Computed values

ordered HfS1.5Se0.5 (space group Cm) | HSE06@PBE | calculated min. direct gap: 0.855 eV
ordered Mg0.5Cd0.5F2 (space group Cmmm), ε_biax = +1% in the (001) plane | PET-MAD-S 1.6 (machine-learned potential) | mean atomic volume: 13 Å³ per atom
Ga2AlAs3 (space group P3m1), P3m1 site ordering, fraction of unlike pairs = 33% | PW91 | calculated band gap: 0.4 eV
ordered SnS0.25Se0.25Te0.5, two-dimensional (2D) nanosheet | rev-vdW-DF2 | conduction-band effective mass: 0.19 m0